DFT results

Gd3Sb5O12 [I-43m] by r²SCAN => density-of-states mass of conduction electrons 8.0 m₀, conduction-band effective DOS at 300 K 5.7e+20 cm^-3, splitting between the lowest CB and the next like-spin CB 0.00 eV, energy separation to the opposite-spin conduction band minimum 0.01 eV, effective mass of a hole (m*h) 6.7 m₀, hole density-of-states effective mass 11 m₀
Ba3Pr2UAs6 [C2/m] by r2SCAN+rVV10 => density-of-states mass of conduction electrons 9.7 m₀, conduction-band effective DOS at 300 K 7.6e+20 cm^-3, energy separation between the two lowest conduction bands 0.08 eV, effective mass of a hole (m*h) 1.1 m₀, hole density-of-states effective mass 2.2 m₀, effective density of states in the valence band at 300 K 8.1e+19 cm^-3
SrCdBiF [P4/nmm] by r2SCAN+rVV10 => density-of-states mass of conduction electrons 0.16 m₀, conduction-band effective DOS at 300 K 1.6e+18 cm^-3, energy separation between the two lowest conduction bands 0.04 eV, effective mass of a hole (m*h) 0.39 m₀, hole density-of-states effective mass 3.6 m₀, effective density of states in the valence band at 300 K 1.7e+20 cm^-3
V5O12 [P1] by r2SCAN+U => density-of-states mass of conduction electrons 3.3 m₀, conduction-band effective DOS at 300 K 1.5e+20 cm^-3, splitting between the lowest CB and the next like-spin CB 0.09 eV, energy separation to the opposite-spin conduction band minimum 0.10 eV, effective mass of a hole (m*h) 3.7 m₀, hole density-of-states effective mass 2.3 m₀
Tl3Ca2PaS6 [C2/m] by r2SCAN+rVV10 => density-of-states mass of conduction electrons 16 m₀, conduction-band effective DOS at 300 K 1.6e+21 cm^-3, energy separation between the two lowest conduction bands 0.00 eV, effective mass of a hole (m*h) 0.72 m₀, hole density-of-states effective mass 0.83 m₀, effective density of states in the valence band at 300 K 1.9e+19 cm^-3
Ca7SeCl12 [R-3] by r2SCAN+rVV10 => density-of-states mass of conduction electrons 2.3 m₀, conduction-band effective DOS at 300 K 8.9e+19 cm^-3, energy separation between the two lowest conduction bands 0.22 eV, effective mass of a hole (m*h) 4.6 m₀, hole density-of-states effective mass 11 m₀, effective density of states in the valence band at 300 K 8.9e+20 cm^-3
Ba3Sb2S7 [C2/c] by r2SCAN+rVV10 => density-of-states mass of conduction electrons 2.3 m₀, conduction-band effective DOS at 300 K 8.6e+19 cm^-3, energy separation between the two lowest conduction bands 0.00 eV, effective mass of a hole (m*h) 3.6 m₀, hole density-of-states effective mass 6.6 m₀, effective density of states in the valence band at 300 K 4.2e+20 cm^-3
C8H8N8S2Zn [P-1] by r2SCAN+rVV10 => density-of-states mass of conduction electrons 7.6 m₀, conduction-band effective DOS at 300 K 5.2e+20 cm^-3, energy separation between the two lowest conduction bands 0.02 eV, effective mass of a hole (m*h) 19 m₀, hole density-of-states effective mass 11 m₀, effective density of states in the valence band at 300 K 9.4e+20 cm^-3
HgZnSe2 [Cm] by r2SCAN+rVV10 => density-of-states mass of conduction electrons 0.050 m₀, conduction-band effective DOS at 300 K 2.8e+17 cm^-3, energy separation between the two lowest conduction bands 1.42 eV, effective mass of a hole (m*h) 0.45 m₀, hole density-of-states effective mass 0.73 m₀, effective density of states in the valence band at 300 K 1.6e+19 cm^-3
RaBiO2Br [Cmcm] by r2SCAN+rVV10 => density-of-states mass of conduction electrons 1.2 m₀, conduction-band effective DOS at 300 K 3.2e+19 cm^-3, energy separation between the two lowest conduction bands 0.59 eV, effective mass of a hole (m*h) 2.8 m₀, hole density-of-states effective mass 5.8 m₀, effective density of states in the valence band at 300 K 3.5e+20 cm^-3
FrRa2Cr2F11 [I4/mmm] by r2SCAN+U => density-of-states mass of conduction electrons 4.7 m₀, conduction-band effective DOS at 300 K 2.5e+20 cm^-3, splitting between the lowest CB and the next like-spin CB 0.22 eV, hole density-of-states effective mass 33 m₀, effective density of states in the valence band at 300 K 4.9e+21 cm^-3, E(VB) − E(VB−1) in the spin channel of the valence-band maximum 0.00 eV
LiTlPu2S4 [Cmcm] by r²SCAN => density-of-states mass of conduction electrons 5.1 m₀, conduction-band effective DOS at 300 K 2.9e+20 cm^-3, splitting between the lowest CB and the next like-spin CB 0.00 eV, effective mass of a hole (m*h) 8.5 m₀, hole density-of-states effective mass 8.7 m₀, effective density of states in the valence band at 300 K 6.5e+20 cm^-3
TiGeVO6 [P42nm] by r2SCAN+U => density-of-states mass of conduction electrons 20 m₀, conduction-band effective DOS at 300 K 2.2e+21 cm^-3, splitting between the lowest CB and the next like-spin CB 0.10 eV, effective mass of a hole (m*h) 7.1 m₀, hole density-of-states effective mass 12 m₀, effective density of states in the valence band at 300 K 1e+21 cm^-3
Cs2ReI2Cl4 [I4/mmm] by r2SCAN+rVV10 => density-of-states mass of conduction electrons 13 m₀, conduction-band effective DOS at 300 K 1.1e+21 cm^-3, splitting between the lowest CB and the next like-spin CB 0.00 eV, effective mass of a hole (m*h) 3.0 m₀, hole density-of-states effective mass 4.0 m₀, effective density of states in the valence band at 300 K 2e+20 cm^-3
scheelite-type NaTcO4 [I41/a] by r²SCAN => density-of-states mass of conduction electrons 3.0 m₀, conduction-band effective DOS at 300 K 1.3e+20 cm^-3, energy separation between the two lowest conduction bands 0.24 eV, effective mass of a hole (m*h) 4.3 m₀, hole density-of-states effective mass 7.8 m₀, effective density of states in the valence band at 300 K 5.5e+20 cm^-3
Li2YNpS4 [P2/m] by r²SCAN => density-of-states mass of conduction electrons 0.80 m₀, conduction-band effective DOS at 300 K 1.8e+19 cm^-3, splitting between the lowest CB and the next like-spin CB 0.03 eV, effective mass of a hole (m*h) 3.7 m₀, hole density-of-states effective mass 3.8 m₀, effective density of states in the valence band at 300 K 1.9e+20 cm^-3
HfVIrAl [F-43m] by r²SCAN => density-of-states mass of conduction electrons 3.7 m₀, conduction-band effective DOS at 300 K 1.8e+20 cm^-3, splitting between the lowest CB and the next like-spin CB 0.33 eV, energy separation to the opposite-spin conduction band minimum 0.33 eV, effective mass of a hole (m*h) 0.47 m₀, hole density-of-states effective mass 0.58 m₀
RbLiPaCl6 [P-31c] by r2SCAN+rVV10 => density-of-states mass of conduction electrons 28 m₀, conduction-band effective DOS at 300 K 3.6e+21 cm^-3, splitting between the lowest CB and the next like-spin CB 0.00 eV, energy separation to the opposite-spin conduction band minimum 0.34 eV, hole density-of-states effective mass 26 m₀, effective density of states in the valence band at 300 K 3.4e+21 cm^-3
BiF3 (bismuth trifluoride) [Imm2] by r2SCAN+rVV10 => density-of-states mass of conduction electrons 2.6 m₀, conduction-band effective DOS at 300 K 1e+20 cm^-3, energy separation between the two lowest conduction bands 1.11 eV, effective mass of a hole (m*h) 1.9 m₀, hole density-of-states effective mass 4.1 m₀, effective density of states in the valence band at 300 K 2e+20 cm^-3
Cs3TaS4 [Pnma] by r2SCAN+rVV10 => density-of-states mass of conduction electrons 2.3 m₀, conduction-band effective DOS at 300 K 8.8e+19 cm^-3, energy separation between the two lowest conduction bands 0.02 eV, effective mass of a hole (m*h) 11 m₀, hole density-of-states effective mass 9.7 m₀, effective density of states in the valence band at 300 K 7.6e+20 cm^-3
Cs2USe2Br2 [I4/mmm] by r2SCAN+rVV10 => density-of-states mass of conduction electrons 3.4 m₀, conduction-band effective DOS at 300 K 1.6e+20 cm^-3, splitting between the lowest CB and the next like-spin CB 0.23 eV, effective mass of a hole (m*h) 13 m₀, hole density-of-states effective mass 9.4 m₀, effective density of states in the valence band at 300 K 7.2e+20 cm^-3
C21H15NS [P-1] by r2SCAN+rVV10 => density-of-states mass of conduction electrons 3.5 m₀, conduction-band effective DOS at 300 K 1.6e+20 cm^-3, energy separation between the two lowest conduction bands 0.01 eV, effective mass of a hole (m*h) 13 m₀, hole density-of-states effective mass 8.5 m₀, effective density of states in the valence band at 300 K 6.2e+20 cm^-3
CsBiZn2Br8 [R-3] by r2SCAN+rVV10 => density-of-states mass of conduction electrons 1.1 m₀, conduction-band effective DOS at 300 K 2.9e+19 cm^-3, energy separation between the two lowest conduction bands 0.24 eV, effective mass of a hole (m*h) 6.3 m₀, hole density-of-states effective mass 9.1 m₀, effective density of states in the valence band at 300 K 6.9e+20 cm^-3
RbSe3S [P-1] by r2SCAN+rVV10 => density-of-states mass of conduction electrons 1.5 m₀, conduction-band effective DOS at 300 K 4.8e+19 cm^-3, energy separation between the two lowest conduction bands 0.47 eV, effective mass of a hole (m*h) 1.1 m₀, hole density-of-states effective mass 1.3 m₀, effective density of states in the valence band at 300 K 3.7e+19 cm^-3